DFT results

* Lu$_{3}$GaZr$_{2}$F$_{20}$ [#15]: r2SCAN meta-GGA electronic permittivity 2.21, lowest optical vibration at Γ 43 cm⁻¹, highest vibration at Γ, with the longitudinal shift 666 cm⁻¹
* cesium metaarsenite [#82]: r2SCAN meta-GGA formation energy -1.62 eV per atom
* YAuO$_{2}$ [#194]: a calculation of effective masses (r2SCAN on HSE06's structure, without spin-orbit coupling) distance from the holes' edge to the other spin's 0.00 eV
* simmonsite (Na$_{2}$LiAlF$_{6}$): r2SCAN+rVV10 formation energy -3.47 eV per atom